Simulation summary

When a pair made of O at the N position and an interstitial H atom in β-silicon nitride (N site type: 3 × Si at mean 1.74 Å, spin polarization 1 μB at q = -1 and 0 μB at q = -2, metastable minimum used for q = -1) is calculated with DD-r2SCAN (remark: one charge is never the lowest (negative U); it has rearranged away from the named sites; the pair isn't bound at some charges; one vibration describes it poorly; such values missed their lab check), the S (q = -1, from the q = -2 geometry) is 35, the effective phonon energy ħΩ in charge state -1, along the -1/-2 configuration coordinate is 53 meV, the S (q = -2, from the q = -1 geometry) is 45, the effective phonon energy ħΩ in charge state -2, along the -1/-2 configuration coordinate is 43 meV and the spectral width of the emission at T = 0 K (h⁺ capture, initial q = -2) is 0.52 eV. When N at the O position in hafnon (hafnium silicate) (net magnetization 0 μB (q = +5), 1 μB (q = +4), metastable geometry for q = +4) is calculated with DFT-HSE06 (remark: it has rearranged away from the named sites; the same atoms are lower as another defect; a lower electronic state was found; an unsure charge correction; one vibration describes it poorly; such values missed their lab check), the S (q = +5, from the q = +4 geometry) is 54, the effective phonon energy ħΩ in charge state +5, along the +5/+4 configuration coordinate is 64 meV, the S (q = +4, from the q = +5 geometry) is 6.8, the effective phonon energy ħΩ in charge state +4, along the +5/+4 configuration coordinate is 57 meV and the full width at half maximum of the emission band at 0 K for electron capture at charge +5 is 0.41 eV.